DFT results

PET-OMat-S (machine-learned potential) predicts that hexagonal Lu6PdIn2 (space group #189) has a lowest Γ-point phonon frequency excluding acoustic modes (imaginary reported as negative) of 48.36 cm^-1.
SG4 gives AlGaSSe2 (space group P43) an electron effective mass of 0.26 m₀.
HSE03 gives trigonal Sr3NiAs2O9 (space group #164) (same cell size and shape as Sr3NiSb2O9) a largest on-site spin moment of 1.774 Bohr magnetons.
DFT (PBEsol) gives RbNbO3 (space group R3m) (remark: doubtful: the cell is unstable against strain in DFT) a second-order elastic constant C44 of 27.50 GPa, a Poisson's ratio (Voigt–Reuss–Hill average) of 0.361, a longitudinal wave speed c_L in a polycrystal of 5.156 km/s, a transverse sound velocity v_t of the polycrystalline aggregate of 2.402 km/s and a θ_D from the mean sound velocity of 339.0 K.
DFT (PBEsol) gives Ag2CoAl3 (space group P3m1) a spin polarisation near the Fermi level of -34.81 % and a largest on-site spin moment of 0.931 Bohr magnetons.
SevenNet-l3i5 (machine-learned potential) gives orthorhombic CdSnZn2Te4 (space group #40) an E_form of -0.36 eV atom⁻¹.
r2SCAN meta-GGA predicts that rhombohedral Ba3La3InO9 (space group #146) (remark: doubtful) has a hole effective mass (harmonic mean over directions) of 2.233 m₀.
MS-PBEl predicts that cubic BaNbS3 (space group #221) (ε_biax = +1% in the (001) plane) has a mean atomic volume of 23.7 Å3/atom.
DFT-LDA predicts that trigonal Zn2SnTe3 (space group #164) has an E_form of -0.20 eV atom⁻¹.
vdW-DF-C09 predicts that rhombohedral ZnIn2GeO6 (space group #146) (under uniaxial strain of -1.6% in the [0001] direction) has a calculated E_g^dir of 1.651 eV.
r2SCAN meta-GGA predicts that orthorhombic In4P2NSb (space group #25) has a mean atomic volume of 24.7 Å3/atom.
PET-OMAD-S (machine-learned potential) predicts that tetragonal Sc3Cu2Li (space group #123) (same cell size and shape as Sc3Cu2Zn) has a second-order elastic constant C44 of 45.45 GPa, a Poisson's ratio (Voigt–Reuss–Hill average) of 0.295, a longitudinal wave speed c_L in a polycrystal of 5.049 km/s, a transverse sound velocity v_t of the polycrystalline aggregate of 2.724 km/s and a θ_D from the mean sound velocity of 352.0 K.
SevenNet-l3i5 (machine-learned potential) predicts that Ga2ZrO5 (space group Cmcm) has an incompressibility of 135 GPa.
HSE06 hybrid DFT gives monoclinic strontium nitride (space group #12) a calculated bandgap energy of 1.52 eV.
HSE06 hybrid DFT predicts that rhombohedral Mn2Cl2BrI (space group #160) (under uniaxial strain of +1% in the [0001] direction) has a calculated bandgap energy of 2.90 eV.
BEEF-vdW gives WCo2Ni (space group P4/mmm) an incompressibility of 257 GPa.
DFT (PBEsol) gives rhombohedral Pb2ScBiO6 (space group #148) (under uniaxial strain of -0.75% in the [0001] direction) (remark: doubtful) a hole effective mass (harmonic mean over directions) of 1.302 m₀.
HSE06 hybrid DFT gives orthorhombic MgZnTe2 (space group #31) a calculated bandgap energy of 2.60 eV.
PET-OMAD-S (machine-learned potential) gives monoclinic SrZnIn (space group #12) an E_form of -0.38 eV atom⁻¹.
BLYP predicts that monoclinic Sn3Ge5S8 (space group #8) (Cm ordered phase, 38% dissimilar pairs) (remark: doubtful: it includes the strain energy of another functional's geometry) has an E_form of -0.28 eV atom⁻¹.
B3LYP+SOC predicts that orthorhombic Pb2TiSnO6 (space group #25) has a calculated bandgap energy of 3.72 eV.
HSE06 hybrid DFT gives orthorhombic Cu3InSe6 (space group #65) a calculated bandgap energy of 0.00 eV.
DFT-LDA predicts that tetragonal Na2InH5 (space group #123) has a mean atomic volume of 13.7 Å3/atom.
HSE06 hybrid DFT gives orthorhombic AgMnTiTe4 (space group #74) a net magnetization of 0.00 Bohr magnetons per atom.